First-principles data

K2Na6Ni3Ga4 (P-3m1) was studied in r2SCAN+rVV10, for the best-conducting or the mean polarisation, where its energy of the lowest plasmon for the best-conducting or the mean polarisation equals 5.62 eV.
Within r2SCAN+rVV10, for the best-conducting or the mean polarisation, ThB2C (R-3m) is found to have an energy of the lowest plasmon for the best-conducting or the mean polarisation of 16.99 eV.
Within r2SCAN, for the best-conducting or the mean polarisation, LiAgAu2 (P4/mmm) is found to have an energy of the lowest plasmon for the best-conducting or the mean polarisation of 7.63 eV.
Within r2SCAN, for the best-conducting or the mean polarisation, NaPt4In4 (R-3m) is found to have an energy of the lowest plasmon for the best-conducting or the mean polarisation of 11.68 eV.